{"compound": "Ag2Se3Mo3O16", "space_group": "C2", "method": "r²SCAN", "remark": "doubtful", "hole mass (harmonic mean over directions) [m_e]": 5.554}
{"compound": "CsKBi2O4", "space_group": "#5", "method": "r²SCAN", "hole mass (harmonic mean over directions) [m_e]": 1.941, "highest zone-centre vibration of the computed cell [cm⁻¹]": 558.9, "energy of mixing from KBiO2 and CsBiO2 in the C2/c structure [meV/atom]": 27.52}
{"compound": "Au2SiSe3", "space_group": "#36", "method": "BLYP", "hole mass (harmonic mean over directions) [m_e]": 0.809}
{"compound": "Sr2HfZrO6", "space_group": "#87", "method": "r²SCAN", "remark": "doubtful: two programs disagree under PBEsol", "hole mass (harmonic mean over directions) [m_e]": 2.486}
{"compound": "Cs5F4Cl", "space_group": "#12", "method": "r2SCAN+D3(BJ)-ATM", "remark": "doubtful", "hole mass (harmonic mean over directions) [m_e]": 5.407}
{"compound": "TlPbBr3", "space_group": "R3c", "method": "r²SCAN", "hole mass (harmonic mean over directions) [m_e]": 0.440}
{"compound": "CsNaPdO2", "space_group": "C2/m", "method": "r²SCAN", "remark": "doubtful", "hole mass (harmonic mean over directions) [m_e]": 2.694}
{"compound": "LiScNiSn", "space_group": "#216", "method": "GGA-PBEsol", "hole mass (harmonic mean over directions) [m_e]": 0.380, "shear modulus (Hill average) [GPa]": 71.09, "Young's modulus (Hill average) [GPa]": 172.6, "elastic constant C11 [GPa]": 170.2, "elastic constant C12 [GPa]": 65.82}
{"compound": "Ba2SrCdS4", "space_group": "#65", "method": "DFT-LDA", "remark": "doubtful", "hole mass (harmonic mean over directions) [m_e]": 0.455}
{"compound": "MgSiPBi", "space_group": "#24", "method": "r²SCAN", "hole mass (harmonic mean over directions) [m_e]": 0.197}
{"compound": "MgZn5S3Se3", "space_group": "#156", "method": "r²SCAN", "hole mass (harmonic mean over directions) [m_e]": 0.405}
{"compound": "KCdBiCl6", "space_group": "#149", "method": "HSE", "remark": "doubtful", "hole mass (harmonic mean over directions) [m_e]": 6.599}
{"compound": "Mg4Zn2S4TeSe", "space_group": "#8", "method": "r2SCAN+D4", "hole mass (harmonic mean over directions) [m_e]": 0.698}
{"compound": "MgCd2ZnS4", "space_group": "#160", "method": "GGA-PBEsol", "hole mass (harmonic mean over directions) [m_e]": 0.425, "shear modulus (Hill average) [GPa]": 19.85, "Young's modulus (Hill average) [GPa]": 53.90, "elastic constant C11 [GPa]": 93.41, "elastic constant C12 [GPa]": 47.39}
{"compound": "InGa3S4Te2", "space_group": "#1", "method": "GGA-PBEsol", "hole mass (harmonic mean over directions) [m_e]": 0.453, "shear modulus (Hill average) [GPa]": 16.44, "Young's modulus (Hill average) [GPa]": 41.02, "highest zone-centre vibration of the computed cell [cm⁻¹]": 371.4, "energy of mixing from Ga2S2Te and In2S2Te in the Cc structure [meV/atom]": -3.688, "Poisson's ratio (Hill average)": 0.248}
{"compound": "BaTiAs2O8", "space_group": "#147", "method": "HSE", "remark": "doubtful", "hole mass (harmonic mean over directions) [m_e]": 1.808}